| Compound | Symmetry | Functional | Result |
|---|---|---|---|
| TiPdAs | Pnma, #62 | r²SCAN | As 4p orbital occupancy per atom 3.8; occupied As 4p band center relative to the Fermi level -4.81 eV |
| Ba7Nb(BO3)6 | R-3 | r²SCAN | Ba 5p orbital occupancy per atom 5.9; band center ε_5p − E_VBM of occupied Ba states -13.10 eV; Nb 4d orbital occupancy per atom 2.8; band center ε_4d − E_VBM of occupied Nb states -4.93 eV; B 2p orbital occupancy per atom 1.0; band center ε_2p − E_VBM of occupied B states -6.48 eV |
| KTlB2Br8 | R-3, #148 | r2SCAN+rVV10 | K 3p orbital occupancy per atom 6.0; band center ε_3p − E_VBM of occupied K states -12.25 eV; Tl 6s orbital occupancy per atom 2.0; band center ε_6s − E_VBM of occupied Tl states -3.08 eV; Tl 6p orbital occupancy per atom 0.7; B 2p orbital occupancy per atom 2.2 |
| Ni3Bi2Te2 | C2/m, #12 | r2SCAN+rVV10 | Te 5s orbital occupancy per atom 1.9; occupied Te 5s band center relative to the Fermi level -11.91 eV; Te 5p orbital occupancy per atom 4.3; occupied Te 5p band center relative to the Fermi level -3.70 eV |